rVV10 predicts that ordered WReTe0.5S0.5Se3 (Pm) has a bulk modulus of 45 GPa.
SevenNet-0 (machine-learned potential) predicts that MoNb3C2N2 (P3m1) has a bulk modulus of 267 GPa.
DFT (PBEsol) gives Zn5TiSb (P4/mmm) a bulk modulus of 87 GPa.
DFT (PBEsol) predicts that LaBaTe2 (P4/mmm) has a bulk modulus of 46 GPa.
PET-OMat-S (machine-learned potential) predicts that InK3Br4 (I4/mmm) has a bulk modulus of 14 GPa.
hybrid DFT (HSE06) predicts that Pt2Ti2Ca (I4/mmm) has a bulk modulus of 124 GPa.
DFT (PBEsol) gives Rb4HFBr2 (P2/m) a bulk modulus of 15 GPa.
DFT (PBEsol) gives magnesium indium sulfide (I-4) a bulk modulus of 30 GPa.
SevenNet-l3i5 (machine-learned potential) gives Au2Pt2Mo (P-3m1) a bulk modulus of 185 GPa.
DFT (PBEsol) gives rock-salt barium selenide a bulk modulus of 40 GPa. In experiments on it, the bulk modulus is 36 GPa (rock-salt).
DFT (r2SCAN) predicts that SrPb2S3 (P-3m1) has a bulk modulus of 56 GPa.
DFT (PBEsol) predicts that Al2AsP (C222) has a bulk modulus of 79 GPa.
DFT (r2SCAN) gives PtGdLiGe2 (I-4m2) a bulk modulus of 105 GPa.
PET-OMAD-S (machine-learned potential) gives ordered CuGa0.5Al0.5O2 (P-3m1) a bulk modulus of 171 GPa.
PET-MAD-S 1.6 (machine-learned potential) gives IrCsTe2 (P63/mmc) a bulk modulus of 43 GPa.
PET-OMat-S (machine-learned potential) gives NbCuNa2S4 (I-42m) a bulk modulus of 38 GPa.